rSCAN run on VTi3Si8 (Amm2, orthorhombic) (remark: doubtful: it includes the strain energy of another functional's geometry) finished: ΔHf = -0.48 eV atom⁻¹
PW91 run on Hf2V (P-6m2, hexagonal) finished: ΔHf = 0.21 eV atom⁻¹
SevenNet-0 (machine-learned potential) run on CaIn2SbP (P6_3mc, hexagonal) finished: ΔHf = -0.48 eV atom⁻¹
SevenNet-l3i5 (machine-learned potential) run on CdZnO2 (R3m) finished: ΔHf = -1.17 eV atom⁻¹
MS2 run on CsFeTe2 (C2/c, monoclinic) (remark: doubtful: it includes the strain energy of another functional's geometry) finished: ΔHf = -0.53 eV atom⁻¹
PBE+D3(BJ) run on AsPF10 (P-1) finished: ΔHf = -2.18 eV atom⁻¹
DFT-r2SCAN run on KLaZr2O6 (I-42m) finished: ΔHf = -3.53 eV atom⁻¹
DFT-PBE run on Si7C3Ge4 (R3m, rhombohedral) finished: ΔHf = 0.33 eV atom⁻¹
rSCAN run on PbZnTe2 (R-3m) (remark: doubtful: it includes the strain energy of another functional's geometry) finished: ΔHf = -0.32 eV atom⁻¹
SCAN run on Li2HfMoO6 (R3, rhombohedral) (remark: doubtful: it includes the strain energy of another functional's geometry) finished: ΔHf = -2.76 eV atom⁻¹
DFT-PBE run on YHfFe2Co2 (Imm2, orthorhombic) finished: ΔHf = -0.21 eV atom⁻¹
LAK run on ordered ScIn0.5Al0.5O3 (R3, rhombohedral) (remark: doubtful: it includes the strain energy of another functional's geometry) finished: ΔHf = -3.21 eV atom⁻¹
DFT (LDA) run on PdNiSi2 (P2_1/m, monoclinic) (remark: doubtful: it includes the strain energy of another functional's geometry) finished: ΔHf = -0.57 eV atom⁻¹
DFT-PBEsol run on HfNb3Ge4 (Pmmn, orthorhombic) finished: ΔHf = -0.36 eV atom⁻¹
DFT-PBEsol run on ordered InGa0.5Al0.5S3 (R3, rhombohedral), ordered R3 structure with 62% unlike-atom pairs finished: ΔHf = -0.68 eV atom⁻¹
PET-OMAD-S (machine-learned potential) run on TaMoN (R3m) finished: ΔHf = -0.67 eV atom⁻¹
PET-MAD-S 1.6 (machine-learned potential) run on W4NS (I-4m2, tetragonal) finished: ΔHf = 0.47 eV atom⁻¹
DFT-r2SCAN run on W4MnFeB4 (P4/m, tetragonal) (remark: doubtful: it includes the strain energy of another functional's geometry) finished: ΔHf = -0.38 eV atom⁻¹
DFT-PBE run on Au2I3 (R-3c, rhombohedral) finished: ΔHf = -0.03 eV atom⁻¹
rSCAN run on FeIn2 (Fmmm, orthorhombic) (remark: doubtful: it includes the strain energy of another functional's geometry) finished: ΔHf = 0.09 eV atom⁻¹
SCAN run on B5P2As2Sb (I-4m2) (remark: doubtful: it includes the strain energy of another functional's geometry) finished: ΔHf = -0.08 eV atom⁻¹
DFT-PBE run on BaAgNiP2 (I-4m2) (remark: doubtful: it includes the strain energy of another functional's geometry) finished: ΔHf = -0.45 eV atom⁻¹
DFT-PBE run on rock-salt cadmium monosulfide (Fm-3m, cubic) finished: ΔHf = -0.53 eV atom⁻¹ [lab value: CdS (P63mc): formation enthalpy -34 kcal/mol, or -0.737 eV/atom]
DFT-PBE run on GeGa2Se2Te2 (I-4m2, tetragonal) finished: ΔHf = -0.15 eV atom⁻¹
DFT-PBE run on Sr3Dy2CoCd4 (P4/mmm, tetragonal) finished: ΔHf = -0.12 eV atom⁻¹
DFT-PBE run on ordered Al0.6In0.4N (R-3m, rhombohedral) finished: ΔHf = -0.44 eV atom⁻¹
DFT-PBEsol run on ordered Hf1.5Zr0.5NbN3 (P-3m1, trigonal) finished: ΔHf = -1.68 eV atom⁻¹
DFT (LDA) run on HfPtTe4 (P2/m, monoclinic) (remark: doubtful: it includes the strain energy of another functional's geometry) finished: ΔHf = -0.47 eV atom⁻¹
PET-MAD-S 1.6 (machine-learned potential) run on In4GaScN6 (Cm, monoclinic) finished: ΔHf = -0.49 eV atom⁻¹
PET-OMat-S (machine-learned potential) run on beta-stannous sulfide (remark: doubtful: it includes the strain energy of another functional's geometry) finished: ΔHf = -0.44 eV atom⁻¹ [lab value: SnS (Pnma): formation enthalpy -102 kJ/mol]
DFT-PBE run on YSc2AlN4 (I-4m2, tetragonal) (remark: doubtful: it includes the strain energy of another functional's geometry) finished: ΔHf = -1.55 eV atom⁻¹
DFT-PBEsol run on Mg2FeH6 (Fm-3m) finished: ΔHf = -0.38 eV atom⁻¹ [lab value: formation enthalpy -0.2674 eV/atom]